| Compound | Symmetry | Case | measured | Method | Result |
|---|---|---|---|---|---|
| LiPt6Sb | No. 225 | - | - | r²SCAN | volume 15.5 Å³ per atom |
| Ba2AgO2Cl | R-3m | - | - | r2SCAN+rVV10 | formation energy -2.28 eV per atom |
| RbCaRhH6 | No. 160 | wavelength: 1064 | - | crystal optics for second-harmonic generation (r2SCAN's bands, shifted to HSE06's gap) | walk-off of the best phase-matched direction at 1064 nm 5.0 degrees; birefringence at 1064 nm 0.147; shortest phase-matched harmonic 297 nm |
| YRh2Zn3 | No. 191 | - | - | r2SCAN+rVV10 | formation energy -0.58 eV per atom |
| LuAl(BO3)2 | No. 148 | - | - | r²SCAN | volume 9.5 Å³ per atom |
| ferroelectric Sn2P2S6 | - | - | density 3.56 g/cm³ | r2SCAN+rVV10 | density 3.50 g/cm³; energy above competing phases -26 meV/atom; cohesive energy 3.68 eV/atom |
| LuCo3B2 | No. 191 | - | band gap 0 eV (a metal, no gap) | PBEsol | theoretical band gap 0.00 eV |
| Sr3PbS4 | No. 221 | - | - | r²SCAN | volume 27.3 Å³ per atom |